Calculated properties

Am3 Cr4 La1 O12 (Pm) by r2SCAN+U => magnetization M 0.90 μB per atom
Ca2 N4 Np1 Y1 (P2/m) by r²SCAN => magnetization M 0.25 μB per atom
vanadium(IV) fluoride (P21/c) by r2SCAN+U+rVV10 => magnetization M 0.00 μB per atom
Sb1 Ta1 V2 (P42/mmc) by r²SCAN => magnetization M 0.00 μB per atom
Cs3 O8 P2 Pu1 (C2/m) by r2SCAN+U => magnetization M 0.36 μB per atom
C1 Cr2 Ir1 (R3m) by r²SCAN => magnetization M 0.00 μB per atom
NiMoO4·H2O (C2/c) by r2SCAN+U => magnetization M 0.00 μB per atom
Ca1 F11 Hf2 (Ibam) by r²SCAN => magnetization M 0.07 μB per atom